Computed values

Mn2Ge3O8 (R-3m, rhombohedral), element: Ge by harmonic phonons (r²SCAN+U+rVV10, with PBEsol+U's Born charges) -> lowest optical phonon frequency at Γ from r2SCAN+U (negative if imaginary) 148 cm⁻¹, ω_max(Γ) (r2SCAN+U, no LO-TO splitting) 715 cm⁻¹, wavenumber of the softest cell-doubling mode from r²SCAN+U (negative when imaginary) 61 cm⁻¹, largest imaginary phonon frequency (r2SCAN+U, reported as negative, 0 if none) 0 cm⁻¹, maximum phonon frequency ω_max calculated with r²SCAN+U 755 cm⁻¹, average vibrational frequency from r2SCAN with a Hubbard U correction 401 cm⁻¹